DFT results

When an O vacancy occupied by a single H atom in amorphous In-Ga-Zn-O (In:Ga:Zn = 3:1:2) (per-site values, averaged) is calculated with DD-PBE0 + transition-state theory with r2SCAN prefactors (remark: a learned potential made the glass; not checked against measurements; in r2SCAN it would probably ionise first at some sites), the log10 of the lowest-barrier hop's rate per second (charge +1, H moves among the metals, at 100 °C) is -8.0, the log10 of the lowest-barrier hop's rate per second (charge +1, H moves among the metals, at 250 °C) is -2.1 and the log10 of the lowest-barrier hop's rate per second (charge +1, H moves among the metals, at 400 °C) is 1.2.
When interstitial F in amorphous In2O3 (mean over sites) is calculated with r2SCAN + transition-state theory (remark: a learned potential made the glass; not checked against measurements; a lower hop is often missed; one hop doesn't show how mobile it is), the log10 of the lowest-barrier hop's rate per second (charge -1, F moves to another place, at 100 °C) is 0.0, the log10 of the lowest-barrier hop's rate per second (charge -1, F moves to another place, at 250 °C) is 3.6 and the log10 of the lowest-barrier hop's rate per second (charge -1, F moves to another place, at 400 °C) is 5.6.
We ran HISS + transition-state theory with r2SCAN prefactors on V_O in low-density a-InGaZnO4 (5.24 g/cm³) (per-site values, averaged) (remark: a learned potential made the glass; not checked against measurements) and found that its log10 of the lowest-barrier hop's rate per second (charge +2, the vacancy moves, at 100 °C) is 2.0 and its log10 of the lowest-barrier hop's rate per second (charge +2, the vacancy moves, at 250 °C) is 5.2.
We ran DD-PBE0 + transition-state theory with r2SCAN prefactors on an O vacancy holding one H in amorphous In-Ga-Zn oxide (In:Ga:Zn = 4:2:3) (mean over sites) (remark: a learned potential made the glass; not checked against measurements; in r2SCAN it would probably ionise first at some sites) and found that its log10 of the lowest-barrier hop's rate per second (charge +1, H moves among the metals, at 100 °C) is -9.7, its log10 of the lowest-barrier hop's rate per second (charge +1, H moves among the metals, at 250 °C) is -3.1 and its log10 of the lowest-barrier hop's rate per second (charge +1, H moves among the metals, at 400 °C) is 0.5.
When interstitial hydrogen in amorphous indium silicon oxide (In:Si = 5:1) (per-site values, averaged) is calculated with DD-PBE0 + transition-state theory with r2SCAN prefactors (remark: a learned potential made the glass; not checked against measurements; only 6 of 18 sites gave a value; in r2SCAN it would probably ionise first at some sites; a larger cell would probably lower r2SCAN's barrier at some sites), the log10 of the lowest-barrier hop's rate per second (charge -1, from H on metal to a hydroxyl, at 100 °C) is 1.2, the log10 of the lowest-barrier hop's rate per second (charge -1, from H on metal to a hydroxyl, at 250 °C) is 4.7 and the log10 of the lowest-barrier hop's rate per second (charge -1, from H on metal to a hydroxyl, at 400 °C) is 6.7.
When interstitial H in amorphous In-Sn-Zn oxide (In:Sn:Zn = 1:1:1) (mean over sites) is calculated with HSE06 + transition-state theory with r2SCAN prefactors (remark: a learned potential made the glass; not checked against measurements; only 5 of 18 sites gave a value; a larger cell would probably lower r2SCAN's barrier at some sites), the log10 of the lowest-barrier hop's rate per second (charge -1, from H on metal to a hydroxyl, at 100 °C) is 5.4, the log10 of the lowest-barrier hop's rate per second (charge -1, from H on metal to a hydroxyl, at 250 °C) is 7.5 and the log10 of the lowest-barrier hop's rate per second (charge -1, from H on metal to a hydroxyl, at 400 °C) is 8.8.
When molecular O2 at an interstitial site in a-Ga-Zn-O (Ga:Zn atomic ratio 2:1) (average over sites adjacent to voids) is calculated with HSE06 + transition-state theory with r2SCAN prefactors (remark: a learned potential made the glass; not checked against measurements; it may sooner change its charge at most sites; a lower hop is often missed; one hop doesn't show how mobile it is), the log10 of the lowest-barrier hop's rate per second (charge 0, O2 moves to another place, at 100 °C) is -9.3, the log10 of the lowest-barrier hop's rate per second (charge 0, O2 moves to another place, at 250 °C) is -3.3 and the log10 of the lowest-barrier hop's rate per second (charge 0, O2 moves to another place, at 400 °C) is 0.0.
We ran r2SCAN + transition-state theory on an O vacancy holding one H in amorphous In-Nb oxide (In:Nb = 5:1) (per-site values, averaged) (remark: a learned potential made the glass; not checked against measurements) and found that its log10 of the lowest-barrier hop's rate per second (charge +1, from H on metal to a hydroxyl, at 100 °C) is -2.7, its log10 of the lowest-barrier hop's rate per second (charge +1, from H on metal to a hydroxyl, at 250 °C) is 1.9 and its log10 of the lowest-barrier hop's rate per second (charge +1, from H on metal to a hydroxyl, at 400 °C) is 4.5.
When interstitial molecular H2 in amorphous Ga2O3 (average over sites adjacent to voids) is calculated with HSE06 (relaxed in HSE06) + transition-state theory with r2SCAN prefactors (remark: a learned potential made the glass; not checked against measurements), the log10 of the lowest-barrier hop's rate per second (charge 0, from H2 to one H on metal and a hydroxyl, at 100 °C) is 0.3.
We ran DD-PBE0 + transition-state theory with r2SCAN prefactors on interstitial chlorine in amorphous indium zinc oxide (In:Zn = 1:2) (per-site values, averaged) (remark: a learned potential made the glass; not checked against measurements; a lower hop is often missed; one hop doesn't show how mobile it is) and found that its log10 of the lowest-barrier hop's rate per second (charge -1, Cl moves to another place, at 100 °C) is -1.8, its log10 of the lowest-barrier hop's rate per second (charge -1, Cl moves to another place, at 250 °C) is 2.2 and its log10 of the lowest-barrier hop's rate per second (charge -1, Cl moves to another place, at 400 °C) is 4.5.
We ran r2SCAN + transition-state theory on an O vacancy holding one H in amorphous In-Ga-Zn oxide (In:Ga:Zn = 3:2:1) (mean over sites) (remark: a learned potential made the glass; not checked against measurements; in r2SCAN it would probably ionise first at some sites; leaves out hops that are too fast for the theory, which lowers the mean) and found that its log10 of the lowest-barrier hop's rate per second (charge +1, H moves among the metals, at 400 °C) is 1.3.
When missing oxygen atom in amorphous In-Ga-Zn oxide with In, Ga and Zn in the atomic ratio 1:4:1 (per-site values, averaged) is calculated with HSE06 (relaxed in HSE06) + transition-state theory with r2SCAN prefactors (remark: a learned potential made the glass; not checked against measurements), the log10 of the lowest-barrier hop's rate per second (charge +2, the vacancy moves, at 100 °C) is 4.1 and the log10 of the lowest-barrier hop's rate per second (charge +2, the vacancy moves, at 250 °C) is 6.7.